First-principles data

Within SevenNet-l3i5 (machine-learned potential), tetragonal Mg5S4Te (space group I-4) is found to have a bulk modulus of 50 GPa.

monoclinic AlInSTe (space group Pm) (-1% isotropic strain within the (001) plane) was studied in PBEsol, where its volume per atom equals 25.1 Å3/atom.

Within r2SCAN, Mg6SO3Se2 (space group P1) (at 3 GPa) is found to have a lowest zone-center optical phonon frequency (negative if imaginary) of 75.28 cm-1, a one-third of the trace of the high-frequency dielectric tensor of 4.240 and a n_avg (long-wavelength limit, mean over directions) of 2.059.

monoclinic gold tin antimonide AuSn2Sb (space group C2/m) was studied in HISS, where its volume per atom equals 25.5 Å3/atom.

monoclinic strontium bismuth oxide SrBi2O4 (space group C2/m) was studied in rVV10 (remark: without LO-TO splitting), where its highest phonon wavenumber at q = 0 (without LO–TO splitting) equals 627 cm-1.

Within optB88-vdW, NbAuAl2 (space group P4/mmm) (+1% biaxial strain in the (100) plane) is found to have a computed band gap of 0.00 eV.

rhombohedral AsSb3STe5 (space group R3m) was studied in rVV10 (remark: doubtful: the gap is so narrow that the bands may be inverted), where its average electron effective mass equals 0.38 m0.

CaCu2GeS4 (space group I222) was studied in HSE06, where its computed smallest direct gap equals 2.569 eV, its G_VRH equals 17.69 GPa, its Young's modulus E in the Hill approximation equals 48.28 GPa, its Hill-averaged Poisson ratio equals 0.365, its longitudinal wave speed c_L in a polycrystal equals 4.758 km s⁻¹ and its polycrystalline shear wave velocity equals 2.195 km s⁻¹.

tetragonal BaLi2SbP (space group I4mm) (in the unit cell of Li2BaAsP) was studied in r2SCAN, where its average nearest-neighbour interatomic distance equals 2.693 Å and its mean bond length between the Sb site and its 5 nearest neighbours equals 2.648 Å.

Within r²SCAN+SOC, rhombohedral Zn4HgSSe4 (space group R3m) is found to have a reciprocal of the direction-averaged inverse hole effective mass of 0.258 m0.

rhombohedral Al2GaBAs4 (space group R3m) was studied in TASK, where its average electron effective mass equals 0.12 m0.

Within HSE06, hexagonal molybdenum phosphide (uniaxial strain ε = +0.8% along [1-100]) is found to have a lowest zone-center optical phonon frequency (negative if imaginary) of 416.7 cm-1.